DFT results

| formula | system | theory | remark | zinc-67 quadrupolar coupling C_Q [MHz] |
|---|---|---|---|---|
| amorphous Ga-Zn oxide (Ga:Zn = 1:5) | Zn atom (bonded to 4 O; 3.53 Å from the defect) at an O vacancy holding one H (charge -1; as H on metal; the missing O was bonded to 4 Zn; nearest metals Zn at 1.9 Å, Zn at 2.0 Å, Zn at 2.1 Å, Zn at 2.2 Å and Zn at 3.4 Å) | HSE06 on r2SCAN geometries | such values missed their lab check; a learned potential made the glass; it may ionize in a larger cell; metals trap two of the electrons, and in HSE06 such forms are almost never as stable as charge +1 | 10.2 |
| amorphous In-Zn oxide (In:Zn = 1:5) | Zn atom (bonded to 4 O; 3.84 Å from the defect) at an O vacancy (charge 0; the missing O was bonded to 2 In and 2 Zn; nearest metals In at 1.7 Å, Zn at 1.9 Å, Zn at 2.1 Å, In at 2.9 Å and Zn at 3.2 Å) | LAK on r2SCAN geometries | such values missed their lab check; a learned potential made the glass; it may ionize in a larger cell | 15.3 |
| amorphous In-Zn mixed oxide with a molar In-to-Zn ratio of 1:3 | Zn atom (bonded to 4 O at 1.96 to 2.04 Å) (the lower in coupling of 2 such), defect-free, quenched sample 6 | HSE06 on r2SCAN geometries | such values missed their lab check; a learned potential made the glass | -19.4 |
| amorphous Ga-Zn oxide (Ga:Zn = 1:2) | Zn atom (bonded to 4 O; 3.09 Å from the defect) at interstitial H (charge -1; as H on metal; nearest metals Ga at 1.6 Å, Zn at 2.9 Å, Zn at 3.1 Å, Ga at 3.2 Å and Zn at 3.4 Å) | HSE06 on r2SCAN geometries | such values missed their lab check; a learned potential made the glass; usually not the lowest form at this charge | -21.1 |